amorphous InGaZnO_x (In/Ga/Zn molar ratio 1/1/4), Zn atom (bonded to 4 O at 1.88 to 2.08 Å), quenched sample no. 4, free of defects
functional: r²SCAN with semicore states
remark: such values missed their lab check; a learned potential made the glass
zinc-67 quadrupolar coupling C_Q: 35.2 MHz

Ga-Zn-O in the amorphous phase (Ga:Zn at. ratio 1:5), Zn atom (bonded to 4 O; 3.81 Å from the defect) at interstitial H (charge -1; as a hydroxyl; nearest metals Zn at 2.4 Å, Zn at 2.4 Å, Zn at 2.6 Å, Zn at 2.6 Å and Zn at 2.7 Å)
functional: LAK on r²SCAN geometries
remark: such values missed their lab check; a learned potential made the glass; metals trap two of the electrons, and in HSE06 such forms are almost never as stable as charge +1; includes a lasting rearrangement of the glass
zinc-67 quadrupolar coupling C_Q: 39.1 MHz